Calculated properties

r2SCAN+rVV10 run on tetragonal (P42/nmc) Hf0.5Zr0.5O2 with Ga on 3.12% of the cation sites and P on 3.12% of the cation sites, stress-free, one quasi-random Hf15Zr15GaPO64 cell finished: volume per cation site = 33.20 Å³
r2SCAN+rVV10 run on polar orthorhombic (Pca21) HfO2 with Si on 3.12% of the cation sites and Ti on 3.12% of the cation sites, stress-free, one quasi-random Hf30SiTiO64 cell, lowest unconstrained path found for polarization reversal in 32 formula units finished: volume per cation site (at the transition state) = 33.18 Å³, computed band gap (at the transition state) = 3.8 eV
r2SCAN+rVV10 run on wurtzite AlN with Y on 8.33% of the cation sites, (0001) film at -1% biaxial strain, one quasi-random Al44Y4N48 cell, lowest unconstrained path found for polarization reversal in 48 formula units finished: volume per cation site (at the transition state) = 22.00 Å³, c/a ratio (at the transition state) = 1.650, computed band gap (at the transition state) = 3.8 eV
r2SCAN+rVV10 run on tetragonal (P42/nmc) Hf0.25Zr0.75O2 with Ba on 3.12% of the cation sites and compensating vacancies on 1.56% of the O sites, stress-free, one quasi-random Zr24Hf7BaO63 cell finished: volume per cation site = 33.86 Å³
r2SCAN+rVV10 run on Y,Nb-codoped polar orthorhombic ZrO₂ (Pca2₁) with 6.25% Y and 6.25% Nb on the cation sites, (001) film at +2% biaxial strain, one quasi-random Zr28Y2Nb2O64 cell, uniform polarization reversal with the polar and spacer layers swapping roles finished: volume per cation site (at the transition state) = 35.29 Å³, computed band gap (at the transition state) = 3.7 eV
r2SCAN+rVV10 run on polar orthorhombic (Pca21) Hf0.25Zr0.75O2 with Al on 6.25% of the cation sites and compensating vacancies on 1.56% of the O sites, stress-free, one quasi-random Zr23Hf7Al2O63 cell, uniform polarization reversal through the tetragonal structure finished: volume per cation site (at the transition state) = 33.61 Å³, computed band gap (at the transition state) = 4.0 eV
r2SCAN+rVV10 run on Mg,Nb-codoped polar orthorhombic ZrO₂ (Pca2₁) with 6.25% Mg and 12.5% Nb on the cation sites, stress-free, one quasi-random Zr26Nb4Mg2O64 cell, uniform polarization reversal through the tetragonal structure finished: volume per cation site (at the transition state) = 33.65 Å³, computed band gap (at the transition state) = 3.5 eV
r2SCAN+rVV10 run on GaN (wurtzite), Be content 8.33% and Si content 8.33% of cation sites, stress-free, one quasi-random Ga40Be4Si4N48 cell, uniform polarization reversal through the layered hexagonal structure finished: volume per cation site (at the transition state) = 21.33 Å³, c/a ratio (at the transition state) = 1.454, computed band gap (at the transition state) = 2.0 eV
r2SCAN+rVV10 run on cation-deficient wurtzite Zn₀.₆₇Mg₀.₃₃O with 4.17% of cation sites vacant to compensate Ga on 8.33% of cation sites, stress-free, one quasi-random Zn26Mg16Ga4O48 cell, lowest unconstrained path found for polarization reversal in 48 formula units finished: volume per cation site (at the transition state) = 23.28 Å³, c/a ratio (at the transition state) = 1.570, computed band gap (at the transition state) = 1.7 eV
r2SCAN+rVV10 run on Sc,P-codoped polar orthorhombic HfO₂ (Pca2₁) with 6.25% Sc and 6.25% P on the cation sites, stress-free, one quasi-random Hf28Sc2P2O64 cell, lowest unconstrained path found for polarization reversal in 32 formula units finished: volume per cation site (at the transition state) = 33.17 Å³, computed band gap (at the transition state) = 4.5 eV
r2SCAN+rVV10 run on polar orthorhombic (Pca21) Hf₀.₅Zr₀.₅O₂ with Sc on 3.12% of the cation sites and H on 1.56% of the anion sites, stress-free, one quasi-random Zr16Hf15ScO63H cell, uniform polarization reversal through the tetragonal structure finished: volume per cation site (at the transition state) = 33.49 Å³, computed band gap (at the transition state) = 4.7 eV
r2SCAN+rVV10 run on magnesium-doped HfO₂ in the polar Pca2_1 phase, Mg on 6.25% of cation sites with compensating V_O on 3.12% of O sites, (111) film at +2% biaxial strain, one quasi-random Hf30Mg2O62 cell, lowest unconstrained path found for polarization reversal in 32 formula units finished: volume per cation site (at the transition state) = 33.52 Å³, computed band gap (at the transition state) = 4.6 eV
r2SCAN+rVV10 run on polar orthorhombic (Pca21) ZrO2 with Al on 12.5% of the cation sites and compensating vacancies on 3.12% of the O sites, (001) film at +2% biaxial strain, one quasi-random Zr28Al4O62 cell (remark: the polar phase is strongly distorted; a more distorted form of the stress-free polar phase is lower) finished: volume per cation site = 34.47 Å³, mean polar displacement of the anions from their fluorite sites = 0.161 Å, mean in-plane stress (positive if tensile) = 6.6 GPa
r2SCAN+rVV10 run on rocksalt-structured AlN with 4.17% of its cation sites taken by Sr and 4.17% by Ti, stress-free, one quasi-random Al44Sr2Ti2N48 cell finished: volume per cation site = 17.35 Å³
r2SCAN+rVV10 run on polar orthorhombic (Pca21) Hf0.5Zr0.5O2 with Sc on 6.25% of the cation sites and Cl on 3.12% of the anion sites, stress-free, one quasi-random Hf15Zr15Sc2O62Cl2 cell, uniform polarization reversal through the tetragonal structure (remark: the tetragonal structure is distorted) finished: volume per cation site (at the transition state) = 34.63 Å³, computed band gap (at the transition state) = 4.3 eV
r2SCAN+rVV10 run on AlN (wurtzite), Ca content 16.7% and Si content 16.7% of cation sites, (0001) film at -2% biaxial strain, one quasi-random Al32Ca8Si8N48 cell, uniform polarization reversal through the layered hexagonal structure finished: volume per cation site (at the transition state) = 21.37 Å³, c/a ratio (at the transition state) = 1.630, computed band gap (at the transition state) = 1.6 eV
r2SCAN+rVV10 run on Mg:ZrO₂ in the antipolar Pbca phase, 6.25 cation% Mg, with compensating V_O on 3.12% of O sites, clamped to the polar phase's (001) plane at 0% biaxial strain, in its own lowest orientation, one quasi-random Zr30Mg2O62 cell finished: volume per cation site = 33.78 Å³, mean in-plane stress (positive if tensile) = 2.3 GPa
r2SCAN+rVV10 run on polar orthorhombic (Pca21) HfO₂ with Sc on 3.12% of the cation sites and H on 1.56% of the anion sites, stress-free, one quasi-random Hf31ScO63H cell, uniform polarization reversal through the tetragonal structure finished: volume per cation site (at the transition state) = 33.07 Å³, computed band gap (at the transition state) = 5.0 eV
r2SCAN+rVV10 run on antipolar Pbca polymorph of Hf₀.₅Zr₀.₅O₂ co-substituted with aluminum (6.25% of metal sites) and titanium (3.12% of metal sites) and compensated by oxygen vacancies (1.56% of oxygen sites), stress-free, one quasi-random Zr15Hf14Al2TiO63 cell finished: volume per cation site = 32.69 Å³
r2SCAN+rVV10 run on wurtzite GaN with Mg on 16.7% of the cation sites and Ti on 16.7% of the cation sites, (0001) film at 0% biaxial strain, one quasi-random Ga32Mg8Ti8N48 cell, uniform polarization reversal through the layered hexagonal structure finished: volume per cation site (at the transition state) = 21.65 Å³, c/a ratio (at the transition state) = 1.486, computed band gap (at the transition state) = 1.3 eV
r2SCAN+rVV10 run on wurtzite Zn0.67Mg0.33O with In on 4.17% of the cation sites and compensating vacancies on 2.08% of the cation sites, stress-free, one quasi-random Zn29Mg16In2O48 cell, uniform polarization reversal through the layered hexagonal structure finished: volume per cation site (at the transition state) = 22.84 Å³, c/a ratio (at the transition state) = 1.343, computed band gap (at the transition state) = 1.9 eV
r2SCAN+rVV10 run on layered hexagonal (held flat) ZnS with Cd on 33.3% of the cation sites, stress-free, one quasi-random Zn32Cd16S48 cell finished: volume per cation site = 41.86 Å³, c/a ratio = 1.421
r2SCAN+rVV10 run on scandium-doped HfO₂ in the polar Pca2_1 phase, Sc on 6.25% of cation sites with compensating V_O on 1.56% of O sites, (001) film at +2% biaxial strain, one quasi-random Hf30Sc2O63 cell, uniform polarization reversal through the tetragonal structure (remark: the tetragonal structure is no minimum here, so the path may pass by others) finished: volume per cation site (at the transition state) = 34.18 Å³, computed band gap (at the transition state) = 4.4 eV
r2SCAN+rVV10 run on polar orthorhombic (Pca21) Hf0.5Zr0.5O2 with Mg on 6.25% of the cation sites and compensating vacancies on 3.12% of the O sites, (111) film at -2% biaxial strain, one quasi-random Hf15Zr15Mg2O62 cell, lowest unconstrained path found for polarization reversal in 32 formula units finished: volume per cation site (at the transition state) = 32.95 Å³, computed band gap (at the transition state) = 4.4 eV